[r2SCAN] Bi2Mg4O9 (P-3c1), at 300 K: frequency below which heat is carried (50%) = 61 cm-1, frequency below which heat is carried (90%) = 103 cm-1
[r2SCAN+rVV10] ZnIn2Te2Se2 (C2), evaluated at temperature T = 600 K: frequency below which heat is carried in 100 nm grains (50%) = 35 cm-1, frequency below which heat is carried in 100 nm grains (90%) = 66 cm-1
[r2SCAN+SOC] AgCuGeSe3 (Cc) (remark: The undoped crystal's own electrons and holes change the coefficient by 10 μV/K or more up to 10¹⁹ per cm³ at 300 K, up to 10²⁰ at 600 K and up to 10²⁰ at 900 K, and the second set's often at heavier doping and lower temperature too. Those values, of which some even have their sign reversed, hang on the gap, and on giving electrons and holes the same relaxation time. r2SCAN usually makes a gap too narrow. HSE06 gives these bands a gap of 0.41 eV): undoped conductivity over relaxation time (third, 300 K) = 0.27 ×10¹⁸ per Ω m s, undoped conductivity over relaxation time (third, 600 K) = 1.3 ×10¹⁸ per Ω m s, undoped conductivity over relaxation time (third, 900 K) = 2.5 ×10¹⁸ per Ω m s
[PBEsol] intermetallic Fe8Al (I4/mmm): current weighted mean free path at 300 K = 6.7 nm, currents spin polarisation towards the majority = 60 %